* amorphous SiO2 with 4.1 OH per nm², reaction [C2F3O2]* + Ru(tmm)(CO)3 → [C2F3O2]Ru(tmm)(CO)2* + CO (Ru(tmm)(CO)3 = tricarbonyl(trimethylenemethane)ruthenium) at a full inhibitor layer of CF3COOH (bound by CF3COOH + OH* → C2O2F3* + H2O; 3.4 per nm²), 1.45 nm² cell, gas at 10 Pa: transition-state theory on r²SCAN+rVV10 (remark: not checked against measurements; an unconfirmed saddle; one patch of a glass that a learned potential made; the slab has a lower form; with estimated vibrations) log10 of the net rate per site in s⁻¹, ignoring competing reactions (150 °C) -18.3, log10 of the net rate per site in s⁻¹, ignoring competing reactions (250 °C) -15.1, log10 of the net rate per site in s⁻¹, ignoring competing reactions (350 °C) -12.9
* a-Al<sub>2</sub>O<sub>3</sub> (7.2 OH/nm²), reaction O-H* + MoCl5 → O-MoCl4* + HCl at a full inhibitor layer of benzotriazole (bound by benzotriazole + OH* → C6H4N3* + H2O; 3.6 per nm²), less one molecule per cell,, surface cell area 1.11 nm², p = 10 Pa: transition-state theory on r²SCAN+rVV10 (remark: not checked against measurements; from a constrained structure, not a true saddle; one patch of a glass that a learned potential made; the slab has a lower form; the true top may be higher; with estimated vibrations) log10 of the net rate per site in s⁻¹, ignoring competing reactions (250 °C) 1.1, log10 of the net rate per site in s⁻¹, ignoring competing reactions (400 °C) 0.5, log10 of the net rate per site in s⁻¹, ignoring competing reactions (550 °C) 0.0
* amorphous HfO2 with 6.7 OH per nm², reaction Hf(NEtMe)4 → HfC12H32N4(H)* (in which the surface's O-H bond parts, with what it took from the surface in brackets; Hf(NEtMe)4 = tetrakis(ethylmethylamido)hafnium) at a full inhibitor layer of aniline (bound by aniline + OH* → C6H6N* + H2O; 4.2 per nm²), 1.19 nm² cell, gas at 10 Pa: transition-state theory on HSE06-D3(BJ)//r²SCAN+rVV10 (remark: not checked against measurements; a product has no bond to the surface, and might desorb; a surface atom is drawn up, over an unknown barrier; an unconfirmed saddle; crowded by its periodic images; one patch of a glass that a learned potential made; the product can fall back, so it assumes a further step that takes 1 s; with estimated vibrations) log10 of the net rate per site in s⁻¹, ignoring competing reactions (150 °C) -31.5, log10 of the net rate per site in s⁻¹, ignoring competing reactions (250 °C) -29.4, log10 of the net rate per site in s⁻¹, ignoring competing reactions (350 °C) -27.9
* clean (110) facet of Mo, reaction Mo(NtBu)2(NMe2)2 → Mo(NtBu)(NMe2)2* + NtBu* (Mo(NtBu)2(NMe2)2 = bis(tert-butylimido)bis(dimethylamido)molybdenum) at a full inhibitor layer of 3-hexyne (bound by hexyne → C6H9* + ½ H2; 3.3 per nm²), less one molecule per cell,, surface cell area 1.54 nm², p = 10 Pa: transition-state theory on rev-vdW-DF2//r²SCAN+rVV10 (remark: not checked against measurements; a higher saddle may lie on the way; from a constrained structure, not a true saddle; the inhibitors move aside, over an unknown barrier; the product can fall back, so it assumes a further step that takes 1 s; with estimated vibrations) log10 of the net rate per site in s⁻¹, ignoring competing reactions (150 °C) -35.7, log10 of the net rate per site in s⁻¹, ignoring competing reactions (250 °C) -30.1, log10 of the net rate per site in s⁻¹, ignoring competing reactions (350 °C) -27.0
* amorphous Si3N4 with 4.3 NH2 and 4.3 NH per nm², reaction N-H* + Ru(EtCp)(dmpd) → N-Ru(EtCp)* + Hdmpd (Ru(EtCp)(dmpd) = (2,4-dimethylpentadienyl)(ethylcyclopentadienyl)ruthenium) at a full inhibitor layer of acetic acid (bound by AcOH + NH2* → C2H3O2* + NH3; 4.3 per nm²), less one molecule per cell,, 1.16 nm² cell, gas at 10 Pa: transition-state theory on HSE06-D3(BJ)//r²SCAN+rVV10 (remark: not checked against measurements; from a constrained structure, not a true saddle; its edge-sharing tetrahedra may be unusually reactive; one patch of a glass that a learned potential made; the slab has a lower form; with estimated vibrations) log10 of the net rate per site in s⁻¹, ignoring competing reactions (150 °C) -27.3, log10 of the net rate per site in s⁻¹, ignoring competing reactions (250 °C) -22.3, log10 of the net rate per site in s⁻¹, ignoring competing reactions (350 °C) -18.8
* Cl-passivated Si(100)-2×1 with each dimer atom bonded to one Cl, reaction SiH3Cl → SiH3* + Cl* (opening one of the surface's Si-Si bonds), surface cell area 1.18 nm², p = 10 Pa: transition-state theory on optB88-vdW//r²SCAN+rVV10 (remark: r2SCAN+rVV10 missed its lab check on sticking probabilities; the product can fall back, so it assumes a further step that takes 1 s; with estimated vibrations) log10 of the net rate per site in s⁻¹, ignoring competing reactions (150 °C) -31.3, log10 of the net rate per site in s⁻¹, ignoring competing reactions (250 °C) -27.4, log10 of the net rate per site in s⁻¹, ignoring competing reactions (350 °C) -25.0, log10 of the net rate per site in s⁻¹, ignoring competing reactions (450 °C) -23.3
* clean (111) facet of Cu, reaction [C5H4N]* + HfCl4 → Cl* + [C5H4N]HfCl3* at a full inhibitor layer of pyridine (bound by pyridine → C5H4N* + ½ H2; 4.7 per nm²), less one molecule per cell,, surface cell area 1.48 nm², p = 10 Pa: transition-state theory on optB88-vdW//r²SCAN+rVV10 (remark: not checked against measurements; from a constrained structure, not a true saddle; the product can fall back, so it assumes a further step that takes 1 s; with estimated vibrations) log10 of the net rate per site in s⁻¹, ignoring competing reactions (150 °C) -13.8, log10 of the net rate per site in s⁻¹, ignoring competing reactions (250 °C) -13.5, log10 of the net rate per site in s⁻¹, ignoring competing reactions (350 °C) -13.3
* clean (0001) facet of Ru, reaction Ru(dmbd)(CO)3 → Ru(dmbd)(CO)3* (between the inhibitors; Ru(dmbd)(CO)3 = tricarbonyl(2,3-dimethylbutadiene)ruthenium) at a full inhibitor layer of aniline (bound by aniline → C6H6N* + ½ H2; 1.9 per nm²), surface cell area 1.57 nm², p = 10 Pa: transition-state theory on r²SCAN+rVV10 (remark: not checked against measurements; from a constrained structure, not a true saddle; other bonds change too; the top may be a constrained point on the way into the layer; with estimated vibrations) log10 of the net rate per site in s⁻¹, ignoring competing reactions (150 °C) 2.5, log10 of the net rate per site in s⁻¹, ignoring competing reactions (250 °C) 1.5, log10 of the net rate per site in s⁻¹, ignoring competing reactions (350 °C) 0.9
* clean (110) facet of W, reaction [C4H7O]* + Mo(NtBu)2(NMe2)2 → NMe2* + [C4H7O]Mo(NtBu)2(NMe2)* (Mo(NtBu)2(NMe2)2 = bis(tert-butylimido)bis(dimethylamido)molybdenum) at a full inhibitor layer of butanal (bound by butanal → C4H7O* + ½ H2; 4.0 per nm²), less one molecule per cell,, surface cell area 1.48 nm², p = 10 Pa: transition-state theory on optB88-vdW//r²SCAN+rVV10 (remark: not checked against measurements; an unconfirmed saddle; its electronic state is in doubt; the product can fall back, so it assumes a further step that takes 1 s; with estimated vibrations) log10 of the net rate per site in s⁻¹, ignoring competing reactions (150 °C) -17.1, log10 of the net rate per site in s⁻¹, ignoring competing reactions (250 °C) -15.3, log10 of the net rate per site in s⁻¹, ignoring competing reactions (350 °C) -15.6
* bare TiN(100) surface, reaction MoO2Cl2 → MoO2Cl* + Cl* at a full inhibitor layer of butanal (bound by butanal → C4H7O* + ½ H2; 5.6 per nm²), surface cell area 1.78 nm², p = 10 Pa: transition-state theory on rev-vdW-DF2//r²SCAN+rVV10 (remark: not checked against measurements; from a constrained structure, not a true saddle; its electronic state is in doubt; the product can fall back, so it assumes a further step that takes 1 s; the top may be a constrained point on the way into the layer; with estimated vibrations) log10 of the net rate per site in s⁻¹, ignoring competing reactions (250 °C) -9.7, log10 of the net rate per site in s⁻¹, ignoring competing reactions (400 °C) -10.7, log10 of the net rate per site in s⁻¹, ignoring competing reactions (550 °C) -11.3
* hydroxylated ZrO<sub>2</sub>(-111) in the monoclinic phase, with 4.5 bridging OH/nm², reaction Hacac → acac* + H* (by O-H scission; Hacac = acetylacetone (enol)), surface cell area 1.33 nm², p = 10 Pa: transition-state theory on HSE06-D3(BJ)//r²SCAN+rVV10 (remark: r2SCAN+rVV10 missed its lab check on sticking probabilities; a lower path may exist; the product can fall back, so it assumes a further step that takes 1 s) log10 of the net rate per site in s⁻¹, ignoring competing reactions (150 °C) 4.4, log10 of the net rate per site in s⁻¹, ignoring competing reactions (250 °C) 2.0, log10 of the net rate per site in s⁻¹, ignoring competing reactions (350 °C) -0.6, log10 of the net rate per site in s⁻¹, ignoring competing reactions (450 °C) -2.4